DFT results

| Compound | Method | Remark | Result |
|---|---|---|---|
| lone Pt adatom on 1.5% biaxially compressed Au(111) | PBEsol | not checked against measurements | hopping diffusion barrier in the easiest direction 0.137 eV |
| a single Ag adatom on bare InP(110) | PBEsol | the same calculation in r2SCAN+rVV10 missed its lab check on barriers | hopping diffusion barrier in the easiest direction 0.232 eV; hopping diffusion barrier in the second easiest direction 0.843 eV |
| a single Mn adatom on Ti(0001) under 3% of biaxial compression | PBEsol | not checked against measurements; the search for paths was incomplete; the adatom is metastable, as it's lower once it enters or rearranges the surface; probably depends on the cell's size; functionals disagree on its spin; the clean slab's structure differs between functionals | hopping diffusion barrier in the easiest direction 0.164 eV |
| isolated Zr adatom on Pd(100) | r2SCAN+rVV10 | this method missed its lab check on barriers; the slab's magnetism may be an artefact | hopping diffusion barrier in the easiest direction 1.256 eV; barrier for exchange with a surface atom 0.549 eV |
| a single In adatom on Al(110) | PBEsol | the same calculation in r2SCAN+rVV10 missed its lab check on barriers | hopping diffusion barrier in the easiest direction 0.406 eV; hopping diffusion barrier in the second easiest direction 0.716 eV; barrier for exchange with a surface atom 0.553 eV |
| isolated Pt adatom on Zr(0001) | r2SCAN+rVV10 | this method missed its lab check on barriers; the slab's magnetism may be an artefact | hopping diffusion barrier in the easiest direction 0.340 eV |
| a single C adatom on Re(0001) | RPBE | the same calculation in r2SCAN+rVV10 missed its lab check on barriers | hopping diffusion barrier in the easiest direction 0.434 eV |
| isolated Cu adatom on V(110) | r2SCAN+rVV10 | this method missed its lab check on barriers; the slab's magnetism may be an artefact | hopping diffusion barrier in the easiest direction 0.194 eV |
| S monomer on bare TaC(100) | r2SCAN+rVV10 | this method missed its lab check on barriers | hopping diffusion barrier in the easiest direction 0.481 eV |
| isolated Mn adatom on W(211) | PBEsol | the same calculation in r2SCAN+rVV10 missed its lab check on barriers; the search for paths was incomplete; a saddle lies slightly off the traced path | hopping diffusion barrier in the easiest direction 0.469 eV; hopping diffusion barrier in the second easiest direction 1.576 eV; barrier for exchange with a surface atom 1.915 eV |
| a single Sb adatom on θ-TaN(0001), with a full layer of NH in the places of the next N | r2SCAN+rVV10 | this method missed its lab check on barriers; the program warned about an electronic state; the slab's magnetism may be an artefact; an idealized termination | hopping diffusion barrier in the easiest direction 0.288 eV |
| isolated B adatom on Zn(0001) | r2SCAN+rVV10 | this method missed its lab check on barriers; the adatom is metastable, as it's lower once it enters or rearranges the surface; the adatom is partly embedded, or the surface buckles under it | hopping diffusion barrier in the easiest direction 0.288 eV |
| isolated Si adatom on Ag(100) | r2SCAN+rVV10 | this method missed its lab check on barriers | hopping diffusion barrier in the easiest direction 0.919 eV; barrier for exchange with a surface atom 0.447 eV |
| Mg monomer on bare TiN(100) | RPBE | the same calculation in r2SCAN+rVV10 missed its lab check on barriers; the program warned about an electronic state | hopping diffusion barrier in the easiest direction 0.144 eV |
| isolated Zn adatom on Mg(0001) | RPBE | the same calculation in r2SCAN+rVV10 missed its lab check on barriers | hopping diffusion barrier in the easiest direction 0.040 eV; barrier for exchange with a surface atom 0.553 eV |
| one germanium atom adsorbed on a 1T-phase HfS2 monolayer | PBEsol | the same calculation in r2SCAN+rVV10 missed its lab check on barriers | hopping diffusion barrier in the easiest direction 0.544 eV |
| isolated Cl adatom on Rh(111) | PBEsol | the same calculation in r2SCAN+rVV10 missed its lab check on barriers | hopping diffusion barrier in the easiest direction 0.201 eV |
| lone Ti adatom on 1.5% biaxially compressed Co(0001) | RPBE | not checked against measurements | hopping diffusion barrier in the easiest direction 0.171 eV |
| a single Cl adatom on bare MgO(100) | PBEsol | the same calculation in r2SCAN+rVV10 missed its lab check on barriers | hopping diffusion barrier in the easiest direction 0.226 eV |
| isolated Ir adatom on Nb(110) | PBEsol | the same calculation in r2SCAN+rVV10 missed its lab check on barriers | hopping diffusion barrier in the easiest direction 0.625 eV |
| adsorbed Pd monomer on clean HfO2(-111) (monoclinic phase) | rev-vdW-DF2 | the same calculation in r2SCAN+rVV10 missed its lab check on barriers | hopping diffusion barrier in the easiest direction 0.541 eV |
| single Pt adatom on a WS2 monolayer | HSE06//r2SCAN+rVV10 | the same calculation in r2SCAN+rVV10 missed its lab check on barriers | hopping diffusion barrier in the easiest direction 0.464 eV |
| isolated W atom adsorbed on graphene at +1.5% biaxial strain | r2SCAN+rVV10 | this method missed its lab check on barriers; functionals disagree on its spin | hopping diffusion barrier in the easiest direction 0.012 eV |
| single adatom of W on Cu(111) with one quarter of its top-layer sites taken by Cr | RPBE | not checked against measurements; functionals disagree on its spin; the added element's arrangement is assumed | hopping diffusion barrier in the easiest direction 0.803 eV; barrier for exchange with a surface atom 1.156 eV |